Task: estimate the HSE result for an O vacancy near the interface of amorphous Al2O3 on bixbyite In2O3(001) (3.1 Å from interface 2 in a-Al2O3, coordinated by 3 Al) (remark: one site in one model; one charge is only metastable; this method missed its lab check).
Answer: +1/0 transition level above the VBM of bixbyite In2O3 3.33 eV, transition level below conduction band of bixbyite In2O3 (+1/0) -0.72 eV, defect level (+1/0) above E_V of a-Al2O3 2.99 eV and (+1/0) charge transition level below the CBM of amorphous Al2O3 2.45 eV